Simulation summary

a monoclinic Ga2O3(100)/monoclinic SrAl4O7(100) stack was studied in r2SCAN+rVV10, where its work of separation equals 0.78 J/m², its shortest distance across equals 1.94 Å and its interface dipole equals 1.03 eV.

an orthorhombic Cs2P3(100)/cubic GeTe(110) stack was studied in r2SCAN+rVV10, where its work of separation equals 0.35 J/m², its shortest distance across equals 2.49 Å and its interface dipole equals -1.97 eV.

Within r2SCAN+rVV10, a tetragonal Si3Ge(112) [diamond structure (110)]/rhombohedral MgTiO3(01-12) stack is found to have a work of separation of 1.31 J/m², a shortest distance across of 1.69 Å and an interface dipole of 1.67 eV.

Within r2SCAN+rVV10, a cubic LaSb(100)/tetragonal YPO4(110) stack (remark: this method failed a lab check: work of separation) is found to have a work of separation of 0.54 J/m².

Within r2SCAN+rVV10, I-42d AgGaSe2(110) on I-42d AgAlSe2(110), fit 2 is found to have a work of separation of 1.01 J/m², a shortest distance across of 2.39 Å and an interface dipole of -0.06 eV.

Pd(001) on LaAlO3(11−20) (rhombohedral perovskite structure) was studied in r2SCAN+rVV10 (remark: this method failed a lab check: a work of adhesion's change between two substrates), where its work of separation equals 1.37 J/m², its work of adhesion (at most twice the metal's surface energy) equals 1.37 J/m² and its contact angle equals 110 degrees.

a half-Heusler TaRuSb(110)/hexagonal BN(0001) stack was studied in r2SCAN+rVV10, where its work of separation equals 0.48 J/m², its shortest distance across equals 2.39 Å and its interface dipole equals 0.79 eV.

Within r2SCAN+rVV10, an orthorhombic SrRuO3(010)/cubic ScPd3(100) stack is found to have a work of separation of 4.07 J/m², a shortest distance across of 2.05 Å and a contact potential of 0.71 eV.

Within r2SCAN+rVV10, an orthorhombic IrSi(010)/tetragonal Ga2AsP(100) [zincblende (110)] stack (remark: this method failed a lab check: work of separation) is found to have a work of separation of 1.94 J/m².

bilayer Bi2S3 was studied in r2SCAN+rVV10 (remark: this method failed a lab check: work of separation), where its work of separation equals 0.27 J/m².

the Nb(110)/LaAlO3(10−10) (rhombohedral perovskite type) interface was studied in r2SCAN+rVV10 (remark: this method failed a lab check: a work of adhesion's change between two substrates), where its work of separation equals 1.78 J/m², its work of adhesion (at most twice the metal's surface energy) equals 1.78 J/m² and its contact angle equals 106 degrees.

Within r2SCAN+rVV10, Cmcm LaRh(010) on I4/mmm WSi2(001) is found to have a work of separation of 2.83 J/m², a shortest distance across of 2.27 Å and a contact potential of -1.76 eV.

Within r2SCAN+rVV10, TiAl(101) on HfSiO4(100) (zircon structure) (remark: this method failed its lab check) is found to have a work of separation of 1.20 J/m², a work of adhesion (at most twice the metal's surface energy) of 1.20 J/m² and a contact angle of 114 degrees.

P6/mmm VB2(10-12) on F-43m ScNiBi(110) was studied in r2SCAN+rVV10 (remark: this method failed a lab check: work of separation), where its work of separation equals 3.17 J/m².

R-3c AlF3(10-14) on F-43m AlAs(110) was studied in r2SCAN+rVV10, where its work of separation equals 0.90 J/m², its shortest distance across equals 1.80 Å and its interface dipole equals 1.63 eV.

an orthorhombic Al4CO4(010)/cubic CrN(100) stack was studied in r2SCAN+rVV10, where its work of separation equals 1.10 J/m², its shortest distance across equals 1.90 Å and its interface dipole equals 0.66 eV.

Within r2SCAN+rVV10, a cubic Ge(110)/mullite-type Bi2Al4O9(100) stack is found to have a work of separation of 1.13 J/m², a shortest distance across of 1.84 Å and an interface dipole of 1.76 eV.

a cubic ScAl3(110)/cubic MgAl2O4(110) stack was studied in r2SCAN+rVV10 (remark: this method failed a lab check: work of separation), where its work of separation equals 1.63 J/m².

an orthorhombic SnS(100)/cubic Ca3BiN(110) stack was studied in r2SCAN+rVV10, where its work of separation equals 0.90 J/m², its shortest distance across equals 2.09 Å and its interface dipole equals 1.84 eV.

a β-K2SO4(010)/cubic BaZrO3(110) stack was studied in r2SCAN+rVV10, where its work of separation equals 1.03 J/m², its shortest distance across equals 2.30 Å and its interface dipole equals -0.69 eV.

Within r2SCAN+rVV10, a cubic GaP(110)/cubic Si(110) stack is found to have a work of separation of 2.81 J/m², a shortest distance across of 2.27 Å and an interface dipole of -0.16 eV.

a hexagonal C(0001)/trigonal HfSe2(0001) stack was studied in r2SCAN+rVV10 (remark: this method failed a lab check: work of separation), where its work of separation equals 0.32 J/m².

Within r2SCAN+rVV10, a cubic TiN(100)/orthorhombic BaTiO3(100) stack (remark: this method failed a lab check: work of separation) is found to have a work of separation of 1.67 J/m².

Within r2SCAN+rVV10, Ru(0001) on B-ended TaB2(0001) (aluminium diboride structure) (remark: this method failed its lab check) is found to have a work of separation of 4.78 J/m², a work of adhesion (at most twice the metal's surface energy) of 4.78 J/m² and a contact angle of 62 degrees.